Calculated properties

crystal	symmetry	theory	current weighted mean free path at 300 K [nm]	currents spin polarisation towards the majority [%]
Mn9Co7	Pm-3m	PBEsol	19	-32